Simulation summary

Ga₂InCa₂ (space group C2/m, No. 12) / r2SCAN meta-GGA / width of hyperbolic range: 0.00 eV / mean interband ε2 from 800 to 2500 nm: 24
GaInCa (space group P6₃mc, No. 186) / r2SCAN meta-GGA / field gradient Vzz (Ca): 0.13 ×10²¹ V/m² / field gradient's asymmetry (Ca): 0.00 / quadrupole coupling size (Ca): 0.131 MHz / highest NQR line (Ca): 0.028 MHz / field gradient Vzz (In): 6.09 ×10²¹ V/m² / field gradient's asymmetry (In): 0.00
C₁₉H₁₁BrN₂O₃ (space group P1̄, No. 2) / r²SCAN+rVV10 / field gradient Vzz (Br): 72.9 ×10²¹ V/m² / field gradient's asymmetry (Br): 0.09 / quadrupole coupling size (Br): 544 MHz / highest NQR line (Br): 272 MHz
PaEr₂Rb₂Te₆ (space group C2/m, No. 12) / r²SCAN+rVV10 / distance to the next valence band of its spin: 0.96 eV / distance to the valence top of the other spin: 0.84 eV
MgP4O11 (space group Cmce) / HSE06 hybrid DFT / calculated least direct gap: 7.31 eV / calculated band gap with spin-orbit coupling: 7.31 eV
FeCuI₂Cl₂ (space group P1, No. 1) / r²SCAN+U+rVV10 / net moment: 0.00 μB per atom
ScAuGe (space group P63mc) / r2SCAN meta-GGA / plasma frequency: 1.20 eV / rms Fermi velocity: 2.57 ×10⁵ m/s / resistivity times mean free path: 151 ×10⁻¹⁶ Ω m² / lowest plasma frequency: 0.84 eV / highest plasma frequency: 1.34 eV / resistivity times mean free path along best axis: 146 ×10⁻¹⁶ Ω m²
Ga₄Ag₃MgBa₂ (space group P4̄m2, No. 115) / r2SCAN meta-GGA / permittivity at 633 nm (ε1): -11 / permittivity at 633 nm (ε2): 12
Sc₂CeK₂Se₆ (space group C2/m, No. 12) / r²SCAN+rVV10 / gap slope with pressure: 11.9 meV/GPa / calculated gap slope with log volume: -0.40 eV / calculated least direct gap slope with log volume: -0.49 eV / hydrostatic bulk modulus: 33.6 GPa
La3Au9In2 (space group Immm) / r2SCAN meta-GGA / width of hyperbolic range: 0.00 eV / mean interband ε2 from 800 to 2500 nm: 49
SrRh2SnSb (space group P4/nmm) / r2SCAN meta-GGA / plasma frequency: 3.78 eV / rms Fermi velocity: 4.14 ×10⁵ m/s / resistivity times mean free path: 15.3 ×10⁻¹⁶ Ω m² / lowest plasma frequency: 2.92 eV / highest plasma frequency: 4.14 eV / resistivity times mean free path along best axis: 12.7 ×10⁻¹⁶ Ω m²
Pu₂CeCs₃Se₆ (space group C2/m, No. 12) / r²SCAN+rVV10 / energy above hull: 2 meV/atom / cohesive energy: 4.42 eV/atom / density: 6.08 g/cm³
LaY2Mg3RhIr2 (space group Amm2) / r2SCAN meta-GGA / mean Bader basin volume (La): 22.1 Å³ / mean Bader basin volume (Y): 16.2 Å³ / mean Bader basin volume (Mg): 7.1 Å³ / mean Bader basin volume (Rh): 40.9 Å³ / mean Bader basin volume (Ir): 36.7 Å³
InPd₂Mg (space group Fm3̄m, No. 225) / r2SCAN meta-GGA / interband ε2 (0.5 eV): 8.8 / interband ε2 (0.75 eV): 2.9 / interband ε2 (1 eV): 1.5 / interband ε2 (1.25 eV): 1.0 / interband ε2 (1.5 eV): 0.92 / interband ε2 (2 eV): 2.9
VNiSb2 (space group Pnma) / r2SCAN meta-GGA / states at Fermi level with spin-orbit coupling: 0.43 per eV per atom
SnRu (space group Pm3̄m, No. 221) / r2SCAN meta-GGA / permittivity at 633 nm (ε1): 7.8 / permittivity at 633 nm (ε2): 23